## sub-stoichiometric tetragonal HfO2 (P42/nmc) with 4.69% uncompensated vacancies on O sites, unstrained Hf32O61 supercell
r2SCAN+rVV10 results
mean Bader charge of Hf: 2.62 e
mean Bader charge of O: -1.38 e

## cluster of 6 W atoms on Cu(111), non-reacted adsorption configuration
RPBE results
remark: the same calculation in r2SCAN+rVV10 missed its lab check; a larger cell may hold a lower, longer shape; rests on an intact structure that is metastable against reacting with the surface
energy of the heaped or upright form less the flat-lying form: -0.63 eV

## wurtzite AlN with Y on 33.3% of the cation sites, (0001) film at -2% biaxial strain, one quasi-random Al32Y16N48 cell
DFT (r2SCAN) results
remark: not checked against measurements
static permittivity perpendicular to c (at fixed strain): 10.35
static permittivity along c (at fixed strain): 12.66

## cubic Laves phase LaNi2, DFT-r2SCAN optimised crystal structure
LAK + Boltzmann transport with a constant relaxation time results
remark: the same calculation in r2SCAN missed its lab check on Hall coefficients for a constant mean free path
ordinary weak-field Hall coefficient at 295 K (negative if electron-like): 2.63 ×10⁻¹⁰ m³/C

## CoSi2(111) without adsorbates, its outer trilayer consisting of one Co plane between two Si planes, surface Si atom (bonded to 3 Co and 2 Si, and to N of the adsorbate; level with the adsorbate-free surface's top heavy atom) beside reacted SiH(NMe2)3 (split into C6H18N3Si (on Co and Si) and H (on Co)), surface coverage 0.91 nm⁻²
PBEsol ΔSCF on r2SCAN+rVV10 geometries results
remark: its lab check passed, but had no case like this; other products may be lower
core-level Si 2p3/2 binding energy (from the Fermi level, calibrated to one measured line): 99.70 eV
core-level Si 2p3/2 binding-energy shift (relative to the substrate's own line): 0.13 eV

## Al(N(CH3)2)3Cl* → Al(N(CH3)2)3* + Cl* on the Al-terminated Al3Ti(110) surface
rev-vdW-DF2 results
remark: this method missed its lab check
activation barrier from the adsorbed reactant: 0.83 eV

## splitting of surface-bound SiH2F into surface-bound SiH2 and one fluorine adatom on the silicon/titanium-terminated (131) face of C54 TiSi2 (a-axis shortest, c-axis longest)
rev-vdW-DF2 results
remark: not checked against measurements
reaction energy (each species adsorbed separately): -0.58 eV

## second intermediate in the aqueous cleavage of the Si-C bond of SiF-CH2 at a corner of the cage Si4(CH2)6, whose other corners bear H (a cluster model of SiC) by water, 3 further explicit waters, in pure water, associative path; at this point: adduct
B3LYP-D4/C-PCM results
Si-C distance (bond to the leaving group): 1.993 Å
Si-O distance (new bond): 1.765 Å
angle between the new bond and the bond to the leaving group: 90 degrees

## a free-standing (100) film of 8 cation layers cut from tetragonal (P42/nmc) ZrO2, indexed on a 3.6 × 3.6 × 5.2 Å cell, at +1.5% biaxial strain, bare
r2SCAN+rVV10 results
remark: not checked against measurements; it may have no barrier to the lower form; only metastable
surface stress along the cell's 5.28 Å edge (positive if tensile): 1.25 N/m
surface stress perpendicular to the cell's 5.28 Å edge (positive if tensile): 6.58 N/m
magnitude of the shear surface stress along the cell's 5.28 Å edge: 0.11 N/m

## adsorbate-free β-Ga2O3(010), reaction Ga(acac)3* + 3 H* (on O) → Ga vacancy holding 3 H + Ga(acac)3(g) at a top Ga atom (originally bonded to 3 O), surface area of 1.37 nm² per cell
RPBE//r2SCAN+rVV10 results
remark: not checked against measurements; crowded by its periodic images; the surface is metastable, as it has a lower form
desorption energy of the etch product: -0.23 eV

## the gas-phase dissociative electron attachment e⁻ + IrCp(C2Me2)(CO) → Ir(C2Me2)(CO)⁻ + Cp, C2Me2: 2-butyne
ωB97M-V//ωB97X-D3(BJ) results
remark: not checked against measurements
thermochemical threshold energy at 0 K: 2.25 eV

## amorphous In-Ga-Zn oxide (In:Ga:Zn = 4:2:3), O atom (bonded to 3 In and 1 Ga; 3.85 Å from the defect) at interstitial H (charge -1; as a hydroxyl; nearest metals Zn at 2.5 Å, Zn at 2.5 Å, In at 2.6 Å, In at 2.9 Å and In at 3.0 Å)
HSE06 on r2SCAN geometries results
remark: such values missed their lab check; a learned potential made the glass; it may ionize in a larger cell; metals trap two of the electrons, and in HSE06 such forms are almost never as stable as charge +1
quadrupole coupling C_Q of ¹⁷O: 2.99 MHz

## SiO2 on Si0.75Ge0.25(001) strained to Si, Si dangling bond (backed by two Si and one Ge, a centre of the Pb family) near the interface, 0.9 Å into the Si0.75Ge0.25 from interface 1, total charge 0, reaction: Si-H + HCl → Si-Cl + H2
r2SCAN+rVV10 results
remark: one path at one site in one model; not checked against measurements
forward barrier: 0.86 eV
reverse barrier: 1.72 eV
reaction energy (final less initial state): -0.86 eV

## a-InGaZnO4 (cooling rate 270 K/ps), In atom (with a share of the trapped electrons; neighbours O at 2.09, 2.14, 2.15 and 2.44 Å; nearest metal In at 2.86 Å; 2.17 Å from the defect) at an O vacancy (charge 0; the missing O was bonded to 2 In and 1 Ga; nearest metals In at 1.0 Å, In at 2.2 Å, Ga at 2.9 Å, Ga at 3.4 Å and Zn at 3.7 Å)
DFT (r2SCAN) results
remark: not checked against measurements; a learned potential made the glass; the structure isn't a minimum in HSE06; with the core hole its sign may differ
initial-state In 1s binding-energy shift (relative to its element's mean in the defect-free film): -0.01 eV
initial-state In 1s binding-energy shift (relative to the same atom without the defect): 0.25 eV

## solution-phase equilibrium [Cu(C3H4N2)(H2O)5]²⁺ ⇌ [Cu(C3H4N2)(OH)(H2O)3]⁺ + H⁺ + H2O (solvent: water), ligand, in any protonation state: pyrazole
ωB97M-V/SMD//B3LYP-D4 with no outer waters and a literature proton hydration energy results
remark: this method missed its lab check; the method's mean absolute error on like measurements is 4.1 log units
pKa at 25 °C: 4.1
standard Gibbs energy of reaction at 25 °C: 23.2 kJ/mol

## amorphous Si3N4 with surface densities of 4.3 NH2 and 4.3 NH per nm², HfCl4 adsorbed on a full inhibitor layer of hexafluoroacetylacetone (enol) (bound by Hhfac + NH2* → C5HO2F6* + NH3; 1.7 per nm²), A = 1.16 nm² per cell
HSE06-D3(BJ)//r2SCAN+rVV10 results
remark: not checked against measurements; one patch of a glass that a learned potential made; the slab has a lower form
molecular adsorption energy (negative if bound): -0.83 eV

## SiH2I2 adsorbed on α-cristobalite SiO2(101) with 2.4 OSiMe3 and 2.4 OH per nm², coverage 0.61 per nm², intact
r2SCAN+rVV10 results
remark: one of several forms of this termination
deformation energy of the surface: 0.02 eV
deformation energy of the adsorbate: 0.00 eV
interaction energy of the deformed adsorbate and surface: -0.48 eV
nonlocal dispersion term of the adsorption energy: -0.39 eV
zero-point energy change on adsorption: 0.01 eV
highest harmonic wavenumber of the adsorbate: 2253 cm-1

## cubic yttrium(III) oxide, V_O-Si_Y pair, ground-state configuration in each charge state
hybrid DFT (HSE06) results
remark: not checked against measurements
slope of the formation energy with tensile biaxial strain in the (001) plane (charge +3, Fermi level at the valence band top, minimum over orientations): 66 meV/%
slope of the formation energy with tensile biaxial strain in the (001) plane (charge +3, Fermi level at the valence band top, maximum over orientations): 94 meV/%
slope of the formation energy with tensile strain under uniaxial stress along [110] (charge +3, Fermi level at the valence band top, minimum over orientations): -25 meV/%
slope of the formation energy with tensile strain under uniaxial stress along [110] (charge +3, Fermi level at the valence band top, maximum over orientations): 100 meV/%

## substitutional Mg on the Al site at the 180° domain wall lying in the (10-10) plane of wurtzite AlN, zigzag IDB*, +4% biaxial strain perpendicular to c, q = -1, 94 Å² of wall per defect, moving wall constrained to stay flat
r2SCAN+rVV10 results
remark: not checked against measurements; uncorrected for its images' field, which can attract the wall
barrier for the wall to step through the defect (easier direction): 1.855 eV
barrier for the wall to step through the defect (harder direction): 2.066 eV
highest overall climb for the wall to pass the defect (easier direction): 2.156 eV
highest overall climb for the wall to pass the defect (harder direction): 2.168 eV

## a-Ta2O5 slab with 4.7 OH per nm² following the reaction MoCl5 → MoCl4(ads) + Cl(ads) (one O migrates from the surface onto Mo during relaxation of the product), reaction MoOCl4* + H2 → MoHCl4(OH)*, A = 1.27 nm² per cell
r2SCAN+rVV10 results
remark: one patch of a glass that a learned potential made; the precursor's own reaction is doubtful; the reference surface relaxed to a lower form; the slab has a lower form
Bader charge of the reacting O atom at the transition state: -0.88 e
Bader charge of the reacting Mo atom at the transition state: 2.16 e

## surface step SiHI3(ads) → SiI3(ads) + H(ads) on CsCl-structured RuSi(110) with mixed Ru/Si termination
rev-vdW-DF2 results
remark: not checked against measurements
reaction energy (each species adsorbed separately): -1.51 eV

## single Pt atom on freestanding graphene with a four-atom vacancy (one C atom and its three neighbours missing), in its adsorbed configuration
r2SCAN+rVV10 results
Bader charge of Pt: 0.44 e
Hirshfeld moment of Pt: 0.00 μB
net spin moment: 0 μB
shortest Pt-C distance: 2.06 Å

## precursor complex for the gas-phase SiH3N(CH3)2 + SiCl2 → CH3N(CH3)SiH2SiHCl2 insertion, total electron spin 0
PW6B95-D3(BJ)//ωB97X-D3(BJ) results
remark: not checked against measurements
enthalpy at 298 K relative to the separated reactants: -89.4 kJ/mol

## Ga in place of one Mo atom 4.0 Å below the stepped Mo(321) surface
BEEF-vdW on rescaled rev-vdW-DF2 geometries results
remark: the same calculation in rev-vdW-DF2 missed its lab check on pure metals
substitution energy (Ga taken from gaseous GaH3 minus 3/2 H2, Mo returned to solid Mo): -1.38 eV